Simulation summary

An O atom (bonded to 3 Al at 1.72 to 1.93 Å; 2.9 Å from the defect's centre; 2.9 Å into the amorphous Al2O3 from the interface) at an O vacancy with 2 N in place of 2 O beside it (charge +3; spin moment 1 μB; 0.5 Å into the amorphous Al2O3 from the interface) in a stack of amorphous InGaZnO4 with an amorphous Al2O3 overlayer was studied in r²SCAN ΔSCF on HSE06 geometries (remark: atoms' shifts narrowly missed their lab check; one small model of the interface; the mean of any spin-split line; includes a wider rearrangement of the stack; an unsure alignment; atoms move off their sites), where its core-level O 1s binding-energy shift (relative to the same atom without the defect) equals 0.38 eV.
Within r²SCAN ΔSCF on HSE06 geometries, an O atom (bonded to 3 Al at 1.77 to 1.85 Å; 2.0 Å from the defect's centre; 1.6 Å into the amorphous Al2O3 from the interface) at an O vacancy with added 2 H (charge +2; 3.0 Å into the amorphous Al2O3 from the interface) in a stack of amorphous SiO2 with an amorphous Al2O3 overlayer (remark: atoms' shifts narrowly missed their lab check; one small model of the interface) is found to have a core-level O 1s binding-energy shift (relative to the mean line inside the amorphous Al2O3 without the defect) of 1.66 eV.
An O atom (neighbours Ga at 1.93 Å (which has 4 O), Ga at 1.93 Å (4 O), Zn at 1.99 Å (4 O), Zn at 2.20 Å (4 O); 2.36 Å from the defect) at an O vacancy (charge +2; the missing O was bonded to 1 In, 2 Ga and 1 Zn; nearest metals In at 2.2 Å, Ga at 2.3 Å, Ga at 2.3 Å, Zn at 2.4 Å and Ga at 3.2 Å) in a-In–Ga–Zn–O with cation ratio In:Ga:Zn = 1:2:1 was studied in r²SCAN ΔSCF (remark: not checked against measurements; a learned potential made the glass; includes a lasting rearrangement of the glass; without the cell's charged background, about 0.2 eV higher per unit of positive charge), where its core-level O 1s binding-energy shift (relative to its element's mean in the defect-free film) equals 1.44 eV.
An O atom (neighbours Ga at 1.89 Å (which has 4 O), Zn at 2.00 Å (4 O), In at 2.15 Å (5 O), Zn at 2.16 Å (3 O); 2.4 Å from the defect) at an O vacancy (charge 0; the missing O was bonded to 1 Ga and 3 Zn; nearest metals Zn at 1.5 Å, Ga at 2.2 Å, Zn at 2.4 Å, Zn at 2.6 Å and Ga at 3.1 Å) in a-In–Ga–Zn–O with cation ratio In:Ga:Zn = 1:3:6 was studied in HSE06 ΔSCF on r²SCAN geometries (remark: not checked against measurements; a learned potential made the glass; it may ionize in a larger cell), where its core-level O 1s binding-energy shift (relative to its element's mean in the defect-free film) equals 0.05 eV.
An O atom (of a hydroxyl; neighbours Ga at 1.90 Å (which has 4 O), Zn at 2.08 Å (4 O), Zn at 2.26 Å (5 O); H at 1.012 Å; 1.01 Å from the defect) at interstitial H (charge +1; as a hydroxyl; nearest metals Ga at 2.4 Å, Zn at 2.4 Å, Zn at 2.5 Å, Ga at 2.6 Å and Zn at 2.7 Å) in amorphous Ga-Zn-O with Ga:Zn = 1:5 was studied in HSE06 ΔSCF on r²SCAN geometries (remark: a learned potential made the glass; without the cell's charged background, about 0.2 eV higher per unit of positive charge), where its core-level O 1s binding-energy shift (relative to its element's mean in the defect-free film) equals 1.53 eV.
Within PBEsol ΔSCF on r²SCAN geometries, Al on Hf's site next to La on Hf's site in HfZrO4 [Pc] (polar orthorhombic phase, Hf and Zr in alternate (001) planes, charge -2, atom: O with 1 Al at 1.85 Å, 1 Zr at 2.04 Å and 1 La at 2.31 Å, 1.8 Å from the defect) (remark: such values missed their lab check) is found to have a core-level O 1s binding-energy shift (relative to the same site in the perfect crystal) of -0.50 eV and a core-level O 1s binding-energy shift (relative to the mean over O's sites in the perfect crystal) of -0.73 eV.
Within r²SCAN ΔSCF, O on P's site next to Si on In's site in zinc-blende InP [F-43m] (charge +2, atom: O with 1 Si at 1.63 Å and 1 In at 2.26 Å, part of the defect) (remark: such values missed their lab check; one k-point can split like atoms by about 0.3 eV) is found to have a core-level O 1s binding-energy shift (relative to O on P's site at charge +1) of 0.21 eV, an initial-state part of the O 1s shift (relative to O on P's site at charge +1) of -0.68 eV and a final-state (screening) part of the O 1s shift (relative to O on P's site at charge +1) of 0.89 eV.
Within HSE06 ΔSCF on r²SCAN geometries, an O atom (neighbours Ga at 1.82 Å (which has 4 O), Ga at 1.83 Å (4 O), Zn at 2.02 Å (4 O); 2.28 Å from the defect) at an O vacancy (charge +2; the missing O was bonded to 3 Ga; nearest metals Ga at 2.3 Å, Ga at 2.4 Å, Ga at 2.7 Å, Zn at 2.9 Å and Ga at 3.1 Å) in amorphous Ga-Zn-O with Ga:Zn = 2:1 (remark: not checked against measurements; a learned potential made the glass; includes a lasting rearrangement of the glass; without the cell's charged background, about 0.2 eV higher per unit of positive charge) is found to have a core-level O 1s binding-energy shift (relative to its element's mean in the defect-free film) of 0.58 eV.